Simulation summary

At the DFT (r2SCAN) level, orthorhombic N5TaW2 (Pca21, orthorhombic) shows a density of 10.98 g/cm³, an energy above competing phases of 47 meV/atom and a cohesive energy of 6.71 eV/atom. According to r2SCAN+rVV10, In2CrTe6 (P1) has a density of 5.87 g/cm³, an energy above competing phases of 63 meV/atom and a cohesive energy of 2.98 eV/atom. According to DFT (r2SCAN), trigonal HfPaW (P3m1, trigonal) has a volume of 20.2 Å³/atom. According to DFT (r2SCAN), monoclinic Hf2NbO6 (P21/c, monoclinic) has a formation energy of -3.43 eV/atom. According to DFT (r2SCAN), orthorhombic As2GeSr5 (Cmcm, orthorhombic) has a volume of 32.7 Å³/atom. At the r2SCAN+rVV10 level, monoclinic CmPS3 (P21/c, monoclinic) shows a computed least direct gap of 1.92 eV. According to hybrid DFT (HSE06), NaMgSb (F-43m) has a computed band gap of 1.78 eV. At the r2SCAN+rVV10 level, the (11-20) surface plane of rhombohedral AsBr3Ge6Te6 (R3m, rhombohedral) shows a surface energy of 0.38 J/m2. According to DFT (r2SCAN), tetragonal CuHgO2 (I41/a, tetragonal) has a formation energy of -0.54 eV/atom. At the DFT (r2SCAN) level, the (0001) surface plane of trigonal Mg2P2Zn (P3m1, trigonal) shows a surface energy of 0.71 J/m2. At the GW (G0W0@r2SCAN) level, BN (P63/mmc) shows a computed band gap of 5.72 eV. Experiment gives it a band gap of 6.4 eV (hexagonal, approximate). According to r2SCAN+rVV10, Cu2HgBeO5 (Cmcm) has a largest atomic moment of 0.33 μB, a magnetisation of 0.00 T and a size of the spin polarisation at Fermi level of 0.00 %. According to DFT (r2SCAN), Nb2HgZn2Al2Si2 (Cmcm) has a formation energy of -0.29 eV/atom. At the DFT (r2SCAN) level, monoclinic copper phosphate (Cu3(PO4)2) (P21/c, monoclinic) shows a formation energy of -1.62 eV/atom. Measurements on Cu3(PO4)2 (P-1) find a formation enthalpy of -2231.4 kJ/mol (298 K). At the DFT (r2SCAN) level, tetragonal CuF2LiNaO (I4/mmm, tetragonal) shows a density of 3.79 g/cm³, an energy above competing phases of 189 meV/atom and a cohesive energy of 3.97 eV/atom. According to r2SCAN+rVV10, orthorhombic MnP2SZr (Pmmn, orthorhombic) has a volume of 17.5 Å³/atom. According to DFT (r2SCAN), monoclinic Ag2Ge3Ti3 (P21/m, monoclinic) has a net magnetic moment of 0.00 μB/atom. At the DFT (r2SCAN) level, tetragonal BaCoN (P42/mmc, tetragonal) shows a volume of 18.9 Å³/atom. At the r2SCAN+U level, rhombohedral CrF6Na (R-3, rhombohedral) (remark: the magnetic order is undecided) shows a net magnetic moment of 0.12 μB/atom. According to DFT (r2SCAN), the (310) surface plane of orthorhombic bismuth indate (BiInO3) (Pna21, orthorhombic) has a surface energy of 0.85 J/m2. At the the learned potential PET-MAD, at its own relaxed structure and not DFT's level, monoclinic C3Sr2 (C2/m, monoclinic) shows a volume in a learned potential, at its own relaxed structure of 17.23 Å³ per atom, a formation energy in a learned potential, at its own relaxed structures of -0.174 eV per atom and an energy above rivals in a learned potential, at its own relaxed structures of 11 meV per atom. At the PBEsol+DMFT at 600 K with a fixed double counting, paramagnetic level, cubic Pd2TiZn (Fm-3m, cubic) (double counting: fixed, bands: pbesol, kelvin: 600) shows a paramagnet's gap by DMFT of 0.0 eV, a mass enhancement by DMFT of 1.19, an electronic heat capacity coefficient γ by DMFT, per formula unit of 8.2 mJ/(mol K²), a paramagnet's largest lasting local moment along one axis by DMFT of 0.28 μB and a largest instantaneous local moment along one axis by DMFT of 1.64 μB. According to r2SCAN+rVV10, the (010) surface plane of orthorhombic Br2FNbO (Imm2, orthorhombic) has a surface energy of 0.10 J/m2. At the DFT (r2SCAN) level, HfFeSi (P-62m) shows a density of 9.82 g/cm³, an energy above competing phases of 16 meV/atom, a cohesive energy of 5.90 eV/atom and a states at Fermi level of 0.36 per eV per atom.